thortveitite-type zinc pyrophosphate
functional: r2SCAN
mass density: 4.277 g/cm^3
mean distance to the closest neighbouring atom: 1.617 Å
lattice parameter a: 6.564 Å
unit cell dimension b: 8.264 Å
unit-cell edge length c: 4.513 Å
lattice angle β of the conventional cell: 104.9 degrees
experimental value: Zn2P2O7 (α, C2/c): density = 4.1 g/cm³ (directly measured density)

BMg$_2$Pt$_4$Sc$_2$ (I4/mmm)
functional: r2SCAN
mass density: 10.60 g/cm^3
mean distance to the closest neighbouring atom: 2.318 Å
lattice parameter a: 6.215 Å
unit-cell edge length c: 7.537 Å
mean distance between the Pt site and its first-shell neighbors: 2.090 Å

Hf$_3$Pb (Pm-3m)
functional: r2SCAN
mass density: 13.94 g/cm^3
mean distance to the closest neighbouring atom: 3.151 Å
lattice parameter a: 4.456 Å
avg. NN distance at the Hf site (12 neighbors): 3.151 Å

Cd$_5$Se$_6$Zn (C2)
functional: HSE06
mass density: 6.141 g/cm^3
mean distance to the closest neighbouring atom: 2.625 Å
lattice parameter a: 8.352 Å
unit cell dimension b: 19.54 Å
unit-cell edge length c: 4.166 Å
lattice angle β of the conventional cell: 118.8 degrees

Al$_4$CoSc$_3$ (Im-3m)
functional: r2SCAN
mass density: 3.523 g/cm^3
mean distance to the closest neighbouring atom: 2.848 Å
lattice parameter a: 6.577 Å
average distance from Sc to its 8 nearest neighbors: 2.848 Å
average distance from Co to its 8 nearest neighbors: 2.848 Å

Pb3SnS4 (P4/mmm)
functional: r2SCAN
mass density: 6.890 g/cm^3
mean distance to the closest neighbouring atom: 2.941 Å
lattice parameter a: 4.198 Å
unit-cell edge length c: 11.88 Å
avg. NN distance at the S site (6 neighbors): 2.969 Å

CuRuSn (P4/nmm)
functional: r2SCAN
mass density: 10.22 g/cm^3
mean distance to the closest neighbouring atom: 2.637 Å
lattice parameter a: 3.257 Å
unit-cell edge length c: 8.684 Å
avg. NN distance at the Sn site (14 neighbors): 2.900 Å

Cu2CrO2 (P-3m1)
functional: r2SCAN
remark: not the ground state
mass density: 6.313 g/cm^3
mean distance to the closest neighbouring atom: 1.939 Å
lattice parameter a: 2.880 Å
unit-cell edge length c: 7.732 Å
mean distance between the Cu site and its first-shell neighbors: 1.935 Å

BaB2ZrS3O3 (P1)
functional: r2SCAN
mass density: 3.669 g/cm^3
mean distance to the closest neighbouring atom: 1.724 Å
lattice parameter a: 5.553 Å
unit cell dimension b: 5.627 Å
unit-cell edge length c: 7.183 Å
avg. NN distance at the Ba site (6 neighbors): 3.044 Å

aluminum arsenide, uniaxial strain ∥ [110]: +3%
functional: r2SCAN
mass density: 3.643 g/cm^3
mean distance to the closest neighbouring atom: 2.460 Å
distance from arsenic to the closest atom in its first coordination shell: 2.460 Å
distance from arsenic to the furthest atom in its first coordination sphere: 2.483 Å
mean strain normal to the load axis: -0.737 %
experimental value: unstrained AlAs (zincblende, F-43m): density = 3.76 g/cm³ (calculated from lattice parameter)

ordered HfS$_{1.25}$Te$_{0.75}$ (P3m1)
functional: r2SCAN+rVV10
mass density: 6.814 g/cm^3
mean distance to the closest neighbouring atom: 2.655 Å
lattice parameter a: 3.739 Å
unit-cell edge length c: 25.30 Å
mean distance between the Hf site and its first-shell neighbors: 2.640 Å

CoFeO$_3$ (R3c)
functional: PBEsol
mass density: 6.107 g/cm^3
mean distance to the closest neighbouring atom: 1.889 Å
lattice parameter a: 4.828 Å
unit-cell edge length c: 13.15 Å
avg. NN distance at the Co site (6 neighbors): 1.914 Å

HgS$_3$Zn$_2$ (Imm2)
functional: r2SCAN
mass density: 5.513 g/cm^3
mean distance to the closest neighbouring atom: 2.367 Å
lattice parameter a: 3.902 Å
unit cell dimension b: 11.79 Å
unit-cell edge length c: 5.601 Å
avg. NN distance at the S site (4 neighbors): 2.412 Å

Fe5Sn (Cmmm)
functional: r2SCAN
mass density: 8.284 g/cm^3
mean distance to the closest neighbouring atom: 2.522 Å
lattice parameter a: 4.105 Å
unit cell dimension b: 12.09 Å
unit-cell edge length c: 3.214 Å
avg. NN distance at the Sn site (14 neighbors): 2.788 Å

In5GaAs2P2Sb2 (C2)
functional: r2SCAN
mass density: 5.330 g/cm^3
mean distance to the closest neighbouring atom: 2.563 Å
lattice parameter a: 18.32 Å
unit cell dimension b: 6.116 Å
unit-cell edge length c: 6.114 Å
lattice angle β of the conventional cell: 90.12 degrees

C$_3$Mo$_4$TaV (P3m1)
functional: PBEsol
mass density: 9.846 g/cm^3
mean distance to the closest neighbouring atom: 2.089 Å
lattice parameter a: 3.021 Å
unit-cell edge length c: 13.90 Å
avg. NN distance at the Mo site (3 neighbors): 2.100 Å

BiIn$_2$LaTe$_6$ (Cm)
functional: r2SCAN+D3(BJ)
mass density: 6.399 g/cm^3
mean distance to the closest neighbouring atom: 2.956 Å
lattice parameter a: 21.50 Å
unit cell dimension b: 4.324 Å
unit-cell edge length c: 7.629 Å
lattice angle β of the conventional cell: 100.5 degrees

AsCa$_3$La$_3$P$_2$S$_3$ (Cm)
functional: HSE06
mass density: 4.071 g/cm^3
mean distance to the closest neighbouring atom: 2.929 Å
lattice parameter a: 7.315 Å
unit cell dimension b: 12.67 Å
unit-cell edge length c: 7.203 Å
lattice angle β of the conventional cell: 109.8 degrees

CaSe$_4$Sn$_3$ (Pm-3m)
functional: r2SCAN
mass density: 5.461 g/cm^3
mean distance to the closest neighbouring atom: 3.002 Å
lattice parameter a: 6.005 Å
average distance from Sn to its 6 nearest neighbors: 3.002 Å
average distance from Ca to its 6 nearest neighbors: 3.002 Å

CuNiPdSi (I-4m2)
functional: r2SCAN
mass density: 8.860 g/cm^3
mean distance to the closest neighbouring atom: 2.539 Å
lattice parameter a: 3.749 Å
unit-cell edge length c: 6.849 Å
avg. NN distance at the Si site (12 neighbors): 2.576 Å

Ag2Sb (Fm-3m)
functional: r2SCAN
mass density: 8.044 g/cm^3
mean distance to the closest neighbouring atom: 2.828 Å
lattice parameter a: 6.532 Å
avg. NN distance at the Ag site (4 neighbors): 2.828 Å

CaI$_4$Tl$_2$ (C2/m), under 2 GPa pressure
functional: PBEsol
mass density: 6.515 g/cm^3
mean distance to the closest neighbouring atom: 3.124 Å
distance from thallium to the closest atom in its first coordination shell: 3.359 Å
distance from thallium to the furthest atom in its first coordination sphere: 3.466 Å
volumetric change: -13.78 %

Hf$_2$NSi (P6$_3$/mmc)
functional: r2SCAN
mass density: 11.23 g/cm^3
mean distance to the closest neighbouring atom: 2.375 Å
lattice parameter a: 3.201 Å
unit-cell edge length c: 13.29 Å
avg. NN distance at the Si site (6 neighbors): 2.754 Å

GaIn$_2$N$_6$Sc$_3$ (P2/m)
functional: r2SCAN
mass density: 6.191 g/cm^3
mean distance to the closest neighbouring atom: 2.232 Å
lattice parameter a: 5.569 Å
unit cell dimension b: 3.183 Å
unit-cell edge length c: 7.841 Å
lattice angle β of the conventional cell: 90.59 degrees